Calculated properties

When the point defect As(P) in indium triphosphide (space group R-3m, No. 166) (4.17% As) is calculated with r²SCAN (remark: doubtful), the density of states within about 0.4 eV of the Fermi energy is 0.102 states/eV per atom.
We ran GGA-PBEsol on the point defect Nb(Ti) in TiMoN2 (space group P-6m2, No. 187) (11.1% Nb) and found that its density of states within about 0.4 eV of the Fermi energy is 0.307 states/eV per atom.
When the neutral point defect V(Mo) (site 1 of 2) in ordered W0.5Mo0.5N (space group P3m1, No. 156) (32-atom cell) is calculated with GGA-PBEsol, the density of states within about 0.4 eV of the Fermi energy is 0.369 states/eV per atom.
We ran r²SCAN on the neutral point defect V(Fe) in BaFe2Al9 (space group P6/mmm, No. 191) (24-atom cell) and found that its density of states within about 0.4 eV of the Fermi energy is 0.403 states/eV per atom.
We ran LAK on the point defect Ir(Pd) in face-centered cubic palladium (1 in 27) (remark: doubtful) and found that its density of states within about 0.4 eV of the Fermi energy is 1.470 states/eV per atom.
We ran revPBE on the point defect P(Se) in umangite (Cu3Se2) (25% P) (remark: doubtful: the average over energy may be far from the value at the Fermi level itself, and can even change the other way) and found that its density of states within about 0.4 eV of the Fermi energy is 0.526 states/eV per atom.
We ran r²SCAN+rVV10 on Ta4WTiC6 (space group C2/m) and found that its density of states within about 0.4 eV of the Fermi energy is 0.315 states/eV per atom.
We ran r²SCAN on the point defect O(C) in α-ditantalum carbide (1 in 9) and found that its density of states within about 0.4 eV of the Fermi energy is 0.318 states/eV per atom.
When Si substituting for Al in CoAl (space group P213) (25% Si) is calculated with r²SCAN, the density of states within about 0.4 eV of the Fermi energy is 0.733 states/eV per atom.
We ran WC on FePd3Cu3Al (space group P-4m2) and found that its density of states within about 0.4 eV of the Fermi energy is 0.587 states/eV per atom, its spin polarization near E_F is -57.49 % and its maximum local spin moment is 3.232 Bohr magnetons.
When a neutral C interstitial in In3Te4 (space group Fd-3m) (28-atom cell) is calculated with r²SCAN+D3(BJ)-ATM (remark: doubtful: the cells may differ in a second way, such as a distortion that only some of them made, so their differences needn't come from the stated change), the density of states within about 0.4 eV of the Fermi energy is 0.207 states/eV per atom.
When MnFe2Co4Ni5 (space group Pmmm, No. 47) is calculated with GGA-PBEsol, the density of states within about 0.4 eV of the Fermi energy is 1.042 states/eV per atom, the spin polarization near E_F is -15.83 % and the maximum local spin moment is 2.688 Bohr magnetons.
We ran GGA-PBE on CdGeFe4O8 (space group F-43m, No. 216) (remark: doubtful) and found that its density of states within about 0.4 eV of the Fermi energy is 0.398 states/eV per atom and its spin polarization near E_F is -93.05 %.
We ran GGA-PBE on a neutral Ti vacancy (site 1 of 3) in HfTiN2 (space group P1) (24-atom cell) and found that its density of states within about 0.4 eV of the Fermi energy is 0.321 states/eV per atom.
When the point defect Al(Co) in CoCu (space group R-3m, No. 166) (6.25% Al) is calculated with GGA-PBEsol, the density of states within about 0.4 eV of the Fermi energy is 0.954 states/eV per atom, the spin polarization near E_F is -61.15 %, the net spin magnetic moment per cell is 22.35 Bohr magnetons and the maximum local spin moment is 1.544 Bohr magnetons.
When the point defect As(Si) in Co3NiSi8 (space group Pm-3m, No. 221) (12.5% As) is calculated with DFT-LDA, the density of states within about 0.4 eV of the Fermi energy is 0.255 states/eV per atom.